formula; space group; system; theory; remark; result; lab value
Cs2GeCl5Br; I4mm; +3% uniaxial strain along [001]; HSE06; -; "cell length a 7.460 Å; lattice parameter c 10.79 Å; mass per unit volume 3.294 g/cm³; average nearest-neighbour interatomic distance 2.644 Å; minimum distance from Cl to its nearest neighbors 2.303 Å; longest Cl bond length in the first coordination shell 2.304 Å"; -
IrPtSi2; Pmc21; -; TM; -; electronic DOS in a window of about ±0.2 eV centered on the Fermi energy 0.151 states/eV per atom; -
AgCu₈; P-31m; +1% uniaxial strain along [1-100], other dimensions held; r2SCAN; -; "average nearest-neighbour interatomic distance 2.520 Å; minimum distance from Ag to its nearest neighbors 2.595 Å; longest Ag bond length in the first coordination shell 2.631 Å"; -
YScGaN3; Imm2; at 7.5 GPa; PBEsol; -; hole eff. mass (directional harmonic avg.) 0.454 m0; -
ordered ZnSe₀.₅Te₀.₅; R3m; -; Stillinger-Weber (force field); -; incompressibility 74 GPa; -
W₃Cr₃C₂N₄; P3m1; -; HSE06; doubtful: it includes the strain energy of another functional's geometry; E_f 0.04 eV per atom; -
niobium(II) oxide; I-4m2; -; HSE06; -; calculated band gap 0.00 eV; NbO (phase not stated): band gap 0 eV (a metal, no gap)
Cd₂Zn₄SeTe₅; P3m1; -; HSE12s; -; calculated band gap 1.28 eV; -